r2SCAN gives an ordered alloy with Ti substituting for 1 of 16 Ru atoms in Ru (P6<sub>3</sub>/mmc, no. 194) (neutral Ru<sub>15</sub>Ti supercell, space group P-6m2, uniaxial tension along [0001], all other stress components relaxed) (remark: run without spin, though a magnetic state lies lower at the highest stress) a transverse strain ε<sub>⊥</sub> orthogonal to [2-1-10] and the load under an applied tensile strain of 1% of -0.2 %, a transverse strain ε<sub>⊥</sub> orthogonal to [2-1-10] and the load under an applied tensile strain of 2.5% of -0.6 %, a transverse strain ε<sub>⊥</sub> orthogonal to [2-1-10] and the load under an applied tensile strain of 5% of -1.0 %, a transverse strain ε<sub>⊥</sub> orthogonal to [2-1-10] and the load under an applied tensile strain of 7.5% of -1.5 %, a transverse strain ε<sub>⊥</sub> orthogonal to [2-1-10] and the load under an applied tensile strain of 10% of -1.9 % and a transverse strain ε<sub>⊥</sub> orthogonal to [2-1-10] and the load under an applied tensile strain of 12.5% of -2.3 %. r2SCAN predicts that NbN (Fm-3m, no. 225) ([111] tensile test at a constant confining pressure of 8 GPa, other stresses relaxed, stress and strain measured from the hydrostatically compressed state) (remark: in r2SCAN the structure is unstable, or nearly so, even before it's strained) has a transverse strain along [1-10] at 25% tensile strain of -7.5 %, a transverse strain along [1-10] at 27.5% tensile strain of -7.8 %, a transverse strain along [1-10] at 30% tensile strain of -8.2 %, a transverse strain along [1-10] at 32.5% tensile strain of -8.5 %, a transverse strain along [1-10] at 35% tensile strain of -8.7 % and a transverse strain along [1-10] at 37.5% tensile strain of -8.8 %. r2SCAN predicts that SiC (P6<sub>3</sub>mc, no. 186) (6H polytype, [2-1-10] uniaxial tension, all other stress components zero) has a transverse strain along [0001] at 15% tensile strain of -1.3 %, a transverse strain along [0001] at 17.5% tensile strain of -1.5 %, a transverse strain along [0001] at 20% tensile strain of -1.8 %, a transverse strain along [0001] at 22.5% tensile strain of -2.1 %, a transverse strain along [0001] at 25% tensile strain of -2.5 % and a transverse strain along [0001] at 27.5% tensile strain of -2.9 %.